DFT results

At the DFT-PBEsol level, neutral hydrogen at an interstitial site in monoclinic GeSi13 in C2 (56-atom cell) shows a largest shift of a host atom of 0.484 Å. According to DFT-PBEsol, neutral boron at an interstitial site in cubic Co5Nb in F-43m (24-atom cell) has a largest shift of a host atom of 0.570 Å.